{"formula": "Cu2SiSe3", "sg": "Cc", "xc": "DD-r2SCANH with spin-orbit coupling", "computed electronic band gap [eV]": 1.28}